Computed values

Calculations on the (010) surface of SrZrAl2Ge2 (Imm2) (8.5 Å film) with GGA-PBE yield a surface energy of 0.7 J/m².

Calculations on the (100) surface of GeSiO4 (P-421m) (8.6 Å thick) with GGA-PBE (remark: doubtful: it includes the strain energy of another functional's geometry) yield a surface energy of 1.0 J/m².

With PET-OMat-S (machine-learned potential), we obtain for the (110) surface of PdNiGaAl (P4mm) (8.3 Å thick) a surface energy of 1.1 J/m².

With GGA-PBE, we obtain for the (10-10) surface of K2Pb2Si2O7 (P-3) (9.9 Å thick) a surface energy of 0.4 J/m².

Calculations on the (010) surface of SrCaSi (Pnma) (7.3 Å film) with MACE-MPA-0 (machine-learned potential) yield a surface energy of 0.7 J/m².

Calculations on the (001) surface of rock-salt PbTe (Fm-3m) (9.7 Å film) with PET-OMAD-S (machine-learned potential) yield a surface energy of 0.3 J/m².

With GGA-PBEsol, we obtain for the (010) surface of Bi4PO4Cl (C2/m) (3.8 Å film) a surface energy of 0.5 J/m².

With GGA-PBEsol, we obtain for the (11-20) surface of MgCdSe2 (P3m1) (6.5 Å thick) (remark: doubtful: it includes the strain energy of another functional's geometry) a surface energy of 0.4 J/m².

Calculations on the (100) surface of tetragonal hafnium(IV) oxide (5.4 Å thick) with rev-vdW-DF2 (remark: doubtful: it includes the strain energy of another functional's geometry) yield a surface energy of 2.0 J/m².

With PET-OMAD-S (machine-learned potential), we obtain for the (100) surface of Ta2Nb3WC6 (C2/m) (4.7 Å thick) a surface energy of 3.3 J/m².

Calculations on the (010) surface of Ge2STe (Cm) (17.9 Å thick) with GGA-PBEsol yield a surface energy of 0.3 J/m².

Calculations on the (11-20) surface of HfMg (P-6m2) (9.1 Å film) with GGA-PBE yield a surface energy of 1.3 J/m².

With GGA-PBEsol, we obtain for the (001) surface of CuAl4 (I4/m) (7.9 Å film) a surface energy of 1.1 J/m².

With PET-OMat-S (machine-learned potential), we obtain for the (110) surface of WNi4 (I4/m) (4.0 Å thick) a surface energy of 2.6 J/m².

Calculations on the (110) surface of zinc-blende indium monoantimonide (4.7 Å thick) with SevenNet-0 (machine-learned potential) yield a surface energy of 0.3 J/m².

Calculations on the (11-20) surface of LuY2Ni3Sb3 (P3m1) (6.7 Å thick) with GGA-PBE yield a surface energy of 1.3 J/m².

With GGA-PBEsol, we obtain for the (100) surface of PdNi3 (Pmmn) (6.2 Å thick) a surface energy of 2.0 J/m².

Calculations on the (110) surface of YVO4 (yttrium vanadate) (I41/amd) (5.0 Å thick) with RPBE (remark: doubtful: it includes the strain energy of another functional's geometry) yield a surface energy of 0.5 J/m².

Calculations on the (110) surface of chalcopyrite CdGeAs2 (I-42d) (12.6 Å film) with GGA-PBEsol yield a surface energy of 0.6 J/m².

With r²SCAN, we obtain for the (11-20) surface of CoAg (P-6m2) (8.0 Å film) (remark: doubtful: it includes the strain energy of another functional's geometry) a surface energy of 1.2 J/m².

With PET-OMAD-S (machine-learned potential), we obtain for the (11-20) surface of InPbTe2 (R-3m) (4.5 Å thick) a surface energy of 0.3 J/m².

Calculations on the (100) surface of NbNi3 (Pmmn) (4.2 Å film) with GGA-PBEsol yield a surface energy of 2.5 J/m².

Calculations on the (010) surface of InSbTe3 (Cc) (12.2 Å thick) with PET-OMat-S (machine-learned potential) yield a surface energy of 0.1 J/m².

Calculations on the (11-20) surface of AlBN2 (P3m1) (8.6 Å thick) with DFT-LDA (remark: doubtful: it includes the strain energy of another functional's geometry) yield a surface energy of 1.2 J/m².